Crystal; Space group; System; Theory; Remark; Highest Γ-point phonon frequency [cm⁻¹]
BeAg2SnTe4; I-42m; -; PBEsol; without LO-TO splitting; 462
L12 Fe3Pt; Pm-3m; -; MEAM (force field); without LO-TO splitting; 230
Sn₅Si₇; No. 8; at 3 GPa; PBEsol; without LO-TO splitting; 495
Al3B4N7; R3m; at 2.5 GPa; r2SCAN; without LO-TO splitting; 1251